{"formula": "InGaZnO4 quenched into the amorphous state at 270 K ps⁻¹", "case": "24 Ga atoms, defect-free, quenched sample 3", "xc": "HSE06 on r2SCAN geometries", "remark": "such values missed their lab check; a learned potential made the glass", "mean size of the quadrupole coupling C_Q of ⁷¹Ga (over all) [MHz]": 17.1, "mean size of the quadrupole coupling C_Q of ⁷¹Ga (over the 18 bonded to 4 O) [MHz]": 17.2, "mean size of the quadrupole coupling C_Q of ⁷¹Ga (over the 6 bonded to 5 O) [MHz]": 16.8}